HSE06 ΔSCF on r2SCAN+rVV10 geometries run on bare α-Al2O3(1-102), surface Al atom (bonded to 5 O, and to O of the adsorbate; 0.1 Å below the adsorbate-free surface's top heavy atom; one of 2 alike) beside intact adsorbed acetic acid, coverage 0.82 per nm² (remark: its calibration, in a metal, may not carry over; at best metastable, as a reacted form is lower) finished: core-level Al 2p3/2 binding energy (from the vacuum level of the adsorbate-free surface, calibrated to one measured line) = 79.07 eV